{"compound": "monoclinic AgPd4O8 (110) surface", "space_group": "C2/m", "system": "5.2 Å film", "method": "HSE12s", "density of states within about 0.2 eV of the Fermi level [states/eV per atom]": 0.416}
{"compound": "Ta2MoCo9", "space_group": "P-3m1", "system": "(0001) surface, 12.4 Å film", "method": "r2SCAN+rVV10", "density of states within about 0.2 eV of the Fermi level [states/eV per atom]": 1.004}
{"compound": "V2Al3", "space_group": "P4132", "system": "(001) surface, 8.3 Å film", "method": "DFT (LDA)", "density of states within about 0.2 eV of the Fermi level [states/eV per atom]": 0.942}
{"compound": "tetragonal LaCaBa (100) surface", "space_group": "P4/nmm", "system": "9.8 Å film", "method": "r2SCAN+SOC", "density of states within about 0.2 eV of the Fermi level [states/eV per atom]": 1.602}
{"compound": "trigonal Sn4CuAuPd2", "space_group": "P-3m1", "method": "HSEsol", "remark": "doubtful", "density of states within about 0.2 eV of the Fermi level [states/eV per atom]": 0.316}
{"compound": "rhombohedral TaTe2", "space_group": "R3m", "system": "2D form, 3 layers", "method": "HSE06+D3(BJ)", "density of states within about 0.2 eV of the Fermi level [states/eV per atom]": 0.739}
{"compound": "Ni2CuAl4", "space_group": "R-3m", "system": "(10-11) surface, 10.4 Å film", "method": "hybrid DFT (HSE06)", "density of states within about 0.2 eV of the Fermi level [states/eV per atom]": 0.345}
{"compound": "cubic Mg2Ca6O (111) surface", "space_group": "Fm-3m", "system": "11.7 Å film", "method": "HISS", "density of states within about 0.2 eV of the Fermi level [states/eV per atom]": 0.543}